Simulation summary

We ran r2SCAN+rVV10 on the reaction [C4H9S]* + MoCl5 → Cl* + [C4H9S]MoCl4 at a full inhibitor layer of butanethiol (bound by BuSH + OH* → C4H9S* + H2O; 4.1 per nm²) on amorphous MoO3 with 4.1 OH/nm² (model of the native oxide on Mo) (supercell area of 1.46 nm²) (remark: not checked against measurements; one patch of a glass that a learned potential made) and found that its reaction energy between isolated reactants and isolated products is -0.23 eV.

When the etch step (*Si)2SiBr2 + HBr(g) → (*Si)SiBr3 + *SiH (HBr breaking the Si-Si back bond; once the site has reacted with 1 HBr) on Si(111), with one Br on each top Si atom (1.15 nm² cell) is calculated with RPBE//r2SCAN+rVV10 (remark: not checked against measurements; includes the strain of a crowded layer; other bonds change too), the reaction energy from the separated reactants to the product is -2.16 eV.

We ran HSE06-D3(BJ)//r2SCAN+rVV10 on the etch step (*N)2(*NH)Zr(NH2) + HCl(g) → (*N)2(*NH)ZrCl + NH3(g) (HCl replacing NH2; Zr in place of the reacting Si atom; the site also has a dative bond to *NH) on β-Si3N4(0001) with surface group densities of 6.0 nm⁻² for NH2 and 6.0 nm⁻² for NH (in-plane cell area of 1.50 nm²) (remark: not checked against measurements) and found that its ΔE_rxn with reactants and products at infinite separation is -1.53 eV, its reaction energy from separated reactants to adsorbed products is -1.95 eV and its energy required to desorb the volatile reaction product is 0.42 eV.

When the loss of one H atom from adsorbed HCHO to the Ir(111) surface, leaving HCO* and H*, at a CH precoverage of 3.9 per nm² (A = 1.03 nm²) is calculated with optB88-vdW//rev-vdW-DF2 (remark: not checked against measurements), the reaction energy relative to isolated adsorbed species, without coadsorbate interactions is -0.53 eV.